Calculated properties

C substituting for Si at the (131) twin boundary in C54 TiSi2, one solute atom per 0.73 nm², with a the shortest axis and c the longest | RPBE (remark: not checked against measurements; the solute relaxes over 1 Å off that site) | segregation energy from its most stable form, off the lattice sites beside an empty Si site, in bulk TiSi2 (negative if bound) (most stable site) -1.41 eV
C substituting for Si at the coherent interface of C54 TiSi2(001) with O-terminated α-quartz SiO2(0001), one solute atom per 0.59 nm², matched at 1:1 surface cells, rotated by 0.1°, SiO2 strained by -2.9% and -3.4%, with a the shortest axis and c the longest | PBEsol (remark: not checked against measurements; an idealized interface, with no sites tried inside the SiO2; the solute relaxes over 1 Å off that site) | segregation energy from its most stable form, off the lattice sites beside an empty Si site, in bulk TiSi2 (negative if bound) (most stable site) -2.86 eV